Formula; Space group; Case; Theory; Result
WGeC2; P3m1, trigonal; -; GGA-PBEsol; volume per atom 12.3 Å³ per atom
RbKAu2 intermetallic; Fm-3m, cubic; external pressure of 2 GPa; optB88-vdW; minimum optical phonon frequency ω_min at the Γ point (imaginary modes negative) 47.08 cm-1